Calculated properties

Within RPBE ΔSCF on r2SCAN+rVV10 geometries, a surface Ru atom (bonded to 9 Ru, and to C of the adsorbate; level with the adsorbate-free surface's top heavy atom; one of 3 alike) beside reacted AlMe2(OiPr) (split into C4H10AlO (on Ru) and CH3 (on Ru)) on bare Ru(0001) (coverage 0.99 per nm²) (remark: its lab check passed, but had no case like this; other products may be lower) is found to have a Ru 3d5/2 core-level binding energy (CLBE, Fermi-level reference, aligned to one measured peak) of 279.79 eV and a Ru 3d5/2 core-level shift with respect to the substrate line of -0.21 eV. A surface Ru atom (bonded to 6 Al and 4 Ru, and to C of the adsorbate; 0.1 Å above the adsorbate-free surface's top heavy atom) beside intact adsorbed CF3 on clean RuAl(110) surface (adsorbed at an areal density of 1.00/nm²) was studied in RPBE ΔSCF on r2SCAN+rVV10 geometries (remark: its lab check passed, but had no case like this; its calibration, in a metal, may not carry over; at best metastable, as a reacted form is lower), where its Ru 3d5/2 core-level binding energy (CLBE, Fermi-level reference, aligned to one measured peak) equals 279.01 eV.